First-principles data

At the DFT (r2SCAN) level, Sc2PbSb [Cmcm, no. 63] shows an E_f of -0.8 eV per atom. According to HSE06+D3(BJ), Al2TeSe [P-3m1] (remark: doubtful: it includes the strain energy of another functional's geometry) has an E_f of -0.5 eV per atom. At the vdW-DF3-opt1 level, Pd5P [Cmme, no. 67] shows an E_f of -0.1 eV per atom. At the hybrid DFT (HSE06) level, SrCu6As2 [P4/mmm, no. 123] (remark: doubtful: it includes the strain energy of another functional's geometry) shows an E_f of -0.3 eV per atom. According to DFT (LDA), Al6MoO12 [R-3, no. 148] (remark: doubtful: it includes the strain energy of another functional's geometry) has an E_f of -3.0 eV per atom. At the DFT (r2SCAN) level, TiSi4C4Sn [Cm] shows an E_f of 0.1 eV per atom. At the hybrid DFT (HSE06) level, La2Ni2SnSiN2 [P4mm, no. 99] shows an E_f of -0.9 eV per atom. At the optPBE-vdW level, Cu2HgSnS2Se2 [Ama2, no. 40] (remark: doubtful: it includes the strain energy of another functional's geometry) shows an E_f of -0.3 eV per atom. At the DFT (r2SCAN) level, Ti4VC2N3 [R3m] shows an E_f of -1.5 eV per atom. According to DFT-PBEsol, LaAlWO6 [P312, no. 149] has an E_f of -2.9 eV per atom. According to PBEsol+D3(BJ), In3Ga5As7Sb [Pm, no. 6] (remark: doubtful: it includes the strain energy of another functional's geometry) has an E_f of -0.1 eV per atom. According to DFT (r2SCAN), LaLiF4 [P4/mmm] has an E_f of -3.9 eV per atom. According to DFT (r2SCAN), PtCoCu2Al6 [P3m1, no. 156] has an E_f of -0.5 eV per atom. According to DFT-PBEsol, NaGaTe2 [I4/mcm, no. 140] has an E_f of -0.6 eV per atom. At the RPA@r²SCAN level, Cu2Ge [Fm-3m, no. 225] shows an E_f of 0.2 eV per atom. At the hybrid DFT (HSE06) level, Ti3Ta3Si4 [Amm2, no. 38] (remark: doubtful: it includes the strain energy of another functional's geometry) shows an E_f of -0.8 eV per atom. According to DFT (r2SCAN), Ge2Si [I4/mmm, no. 139] has an E_f of 0.6 eV per atom. According to HSE06+D3(BJ), Sn3PtS8 [P-3m1, no. 164] (remark: doubtful: it includes the strain energy of another functional's geometry) has an E_f of -0.6 eV per atom. At the DFT (r2SCAN) level, LiBi4Nb3O14 [C2/c, no. 15] shows an E_f of -2.2 eV per atom. According to DFT (r2SCAN), Mg3S2Te [P6_3mc, no. 186] has an E_f of -1.4 eV per atom. At the DFT-PBEsol level, ZrIr6Al [P4/mmm, no. 123] shows an E_f of -0.5 eV per atom. At the DFT-PBEsol level, La2TiN2Te2 [I4/mmm, no. 139] shows an E_f of -1.6 eV per atom. At the DFT-PBEsol level, Sn3Ge3Se5Te [P4mm, no. 99] shows an E_f of -0.3 eV per atom. According to DFT-PBEsol, Pd5AuC2 [C2, no. 5] has an E_f of 0.2 eV per atom. According to BEEF-vdW, RuNb3C2N2 [P3m1] has an E_f of -0.4 eV per atom. At the hybrid DFT (HSE06) level, Ag3CuAl4 [Pmmm] (remark: doubtful: it includes the strain energy of another functional's geometry) shows an E_f of 0.0 eV per atom. At the DFT-PBEsol level, Ti3FeTe6 [R-3, no. 148] shows an E_f of -0.6 eV per atom. According to DFT (r2SCAN), B5P2BiSb2 [R3m, no. 160] has an E_f of 0.3 eV per atom. According to DFT (r2SCAN), Ru6Al5Si [Cmmm, no. 65] has an E_f of -0.7 eV per atom. At the vdW-DF-cx level, Au2BiScSe4 [Amm2, no. 38] shows an E_f of -0.4 eV per atom. At the DFT (LDA) level, Sn3Cl4Br2 [P-3m1] (remark: doubtful: it includes the strain energy of another functional's geometry) shows an E_f of -1.1 eV per atom. At the hybrid DFT (HSE06) level, MgPbHg2Te4 [I-42m] shows an E_f of -0.4 eV per atom.